DFT results

Task: estimate the r2SCAN ΔSCF on r2SCAN+rVV10 geometries result for a C atom (bonded to O and Co, and to O of the surface) of intact adsorbed dicobalt hexacarbonyl tert-butylacetylene on clean α-Al2O3(0001) (at a coverage of 0.73/nm²) (remark: not checked against measurements; a bond of the surface opens).
Answer: initial-state part of the C 1s shift (relative to C bonded to O and Co in gaseous CCTBA, a mean over 6 such atoms) 1.24 eV

Task: estimate the r2SCAN ΔSCF on r2SCAN+rVV10 geometries result for a C atom (bonded to O and 2 C; one of 2 alike) of intact adsorbed acetylacetone (enol) on aminated (001)-oriented monoclinic HfO2 with surface densities of 3.8 nm⁻² for bridging NH2 and 3.8 nm⁻² for bridging OH (at a coverage of 0.95/nm²) (remark: not checked against measurements; the surface is metastable, as it has a lower form; at best metastable, as a reacted form is lower).
Answer: initial-state part of the C 1s shift (relative to C bonded to O and 2 C in gaseous Hacac, C-O 1.25 Å, C-C 1.43 to 1.50 Å) 0.90 eV

Task: estimate the PBEsol ΔSCF on HSE06 geometries result for a C atom (bonded to 1 H at 1.10 Å and 3 Si at 1.90 to 2.15 Å; 2.2 Å from the defect's centre; 0.9 Å into the amorphous SiO2 from the interface at the Si face (0001) of 4H-SiC) at an O vacancy (charge +1; spin moment 1 μB; 2.0 Å into the amorphous SiO2 from the interface at the Si face (0001) of 4H-SiC) in a stack of nitrided SiO2 on the (0001) and (000-1) faces of 4H-SiC (remark: atoms' shifts narrowly missed their lab check; one small model of the interface; atoms move off their sites; the carrier is trapped on other atoms nearby).
Answer: C 1s binding-energy shift excluding final-state screening, vs. the same atom with no defect 0.23 eV and screening part of the defect-induced C 1s core-level shift (same atom, with vs. without the defect) 0.11 eV

Q: What does r2SCAN ΔSCF on r2SCAN+rVV10 geometries give for a C atom (in C4H10O2Sb; bonded to 3 H and C; one of 2 alike) of the adsorbed product of the step Si-H* + Sb(OEt)3 → Si-Sb(OEt)2* + EtOH on Si(100)-(2×1), with one H on each dimer atom (coverage 0.85 per nm²) (remark: not checked against measurements; the product may have lower forms)?
A: The initial-state part of the C 1s shift (relative to C bonded to 3 H and C in gaseous Sb(OEt)3) is 0.19 eV.

Task: estimate the r2SCAN ΔSCF on r2SCAN+rVV10 geometries result for a C atom (bonded to 4 F) of intact adsorbed CF4 on clean β-Si3N4(0001) slab (at a coverage of 0.67/nm²) (remark: not checked against measurements; the surface is metastable, as it has a lower form; at best metastable, as a reacted form is lower).
Answer: initial-state C 1s chemical shift referenced to C bonded to 4 F atoms in the free CF4 molecule 1.69 eV

Q: What does r2SCAN ΔSCF on r2SCAN+rVV10 geometries give for a C atom (bonded to 3 H and N; one of 6 alike) of intact adsorbed P(NMe2)3 on pristine Cu(111) (at a coverage of 1.14/nm²) (remark: not checked against measurements)?
A: The initial-state part of the C 1s shift (relative to C bonded to 3 H and N in gaseous P(NMe2)3, after adding the adsorbate-free surface's work function) is 1.71 eV.

Q: What does r2SCAN ΔSCF on r2SCAN+rVV10 geometries give for a C atom (bonded to 2 O and C) of intact adsorbed acetic acid on bare anatase-phase TiO2 (101) substrate (at a coverage of 0.86/nm²) (remark: not checked against measurements)?
A: The initial-state C 1s CLS vs. C with 2 O and one C as nearest neighbors in AcOH vapor is 1.46 eV.

Task: estimate the r2SCAN ΔSCF on r2SCAN+rVV10 geometries result for a C atom (bonded to 3 H and C; one of 2 alike) of intact adsorbed AlMe2(OiPr) on clean, distorted cubic TaN(100) surface (at a coverage of 0.65/nm²) (remark: not checked against measurements; the thin slab distorts; the surface is metastable, as it has a lower form; the slab is probably too thin, so it may be 0.4 eV off).
Answer: initial-state part of the C 1s shift (relative to C bonded to 3 H and C in gaseous AlMe2(OiPr), after adding the adsorbate-free surface's work function) 0.62 eV